Simulation summary

## MnRu$_{3}$Si$_{8}$ (No. 12), j: 1.1, double counting: fixed, kelvin: 600
r2SCAN+DMFT at 600 K with J = 1.1 eV and a fixed double counting, paramagnetic results
DMFT gap in the paramagnetic phase: 0.0 eV
largest long-lived local moment of the paramagnet along a single axis from dynamical mean-field theory: 1.38 μB
largest instantaneous local magnetic moment along one axis from DMFT: 2.18 μB